DFT results

Formula	Space group	Functional	Result
PtZn2Au	P4/mmm, no. 123	PET-OMAD-S (machine-learned potential)	largest normal-mode wavenumber at the simulation cell's Brillouin-zone center 200.2 cm-1; E_mix (ref. PtAu3 and PtZn3, both P4/mmm) -237.7 meV/atom
FeCo2GaC	P4/mmm	MACE-MPA-0 (machine-learned potential)	largest normal-mode wavenumber at the simulation cell's Brillouin-zone center 602.8 cm-1